DFT results

(0 0 1) cubic NiSbTe surface [#198], 12.5 Å film / PBEsol / surface energy: 0.60 J/m2
(11-20) hexagonal Cr4GeC2As surface [#187], 5.9 Å film / r²SCAN (remark: doubtful: it includes the strain energy of another functional's geometry) / surface energy: 1.70 J/m2
monoclinic aluminum(III) oxide (Al2O3) [#14], (0 1 0) face, 12.0 Å film / HSE06 / surface energy: 1.22 J/m2 [measured: Al2O3 (phase not stated): mean surface energy = 0.905 J/m² (face)]
(11-20) trigonal YScPd2Ga2 surface [#164], 6.6 Å film / r²SCAN / surface energy: 1.62 J/m2